Simulation summary

* La2O3 (lanthana) (R-3, no. 148), Sr at the La position (site 2 of 3), on 1 of 12 sublattice sites: WC net spin magnetic moment per cell 0.976 μB, maximum local spin moment 0.132 μB
* Ba3Ti2MnO9 (P-3m1), neutral O vacancy (next to 2 Ti), 45-atom cell, from the pure elements: PBEsol defect formation enthalpy ΔHf 3.92 eV
* Cd3SnSe4 (P4/mmm, no. 123), neutral Se antisite on the Cd site (site 1 of 2), 32-atom supercell, referenced to the pure elements: HSE06 (remark: doubtful: it includes the strain energy of another functional's geometry) defect formation enthalpy ΔHf 2.12 eV
* TiTaO4 (P21/c), (010) surface, 9.4 Å film: HSE12s (remark: doubtful: it includes the strain energy of another functional's geometry) surface energy σ 1.23 J m⁻²